DFT results

transition-state theory on rev-vdW-DF2//r2SCAN+rVV10 predicts that H2 adsorbed on TiN(111), with a full layer of O in the places of the next N, and H on one O in three, carrying the product of O-H* + Ru(tmm)(CO)3 → O-Ru(CO)3(tmm·H)* (A = 0.93 nm² per cell) (remark: not checked against measurements; the precursor's own reaction is doubtful; the reference surface relaxed to a lower form) has a common logarithm of k_des in s⁻¹ for the molecularly adsorbed species leaving intact at 450 °C of 13.2.

transition-state theory on HSE06-D3(BJ)//r2SCAN+rVV10 predicts that HfCl4 adsorbed on a full inhibitor layer of benzoic acid (bound by PhCOOH + OH* → C7H5O2* + H2O; 5.0 per nm²) on amorphous HfO2 film surface with an areal OH density of 6.7/nm² (A = 1.19 nm² per cell) (remark: not checked against measurements; one patch of a glass that a learned potential made; with estimated vibrations) has a common logarithm of k_des in s⁻¹ for the molecularly adsorbed species leaving intact at 150 °C of 11.4, a common logarithm of k_des in s⁻¹ for the molecularly adsorbed species leaving intact at 250 °C of 12.4 and a common logarithm of k_des in s⁻¹ for the molecularly adsorbed species leaving intact at 350 °C of 13.0.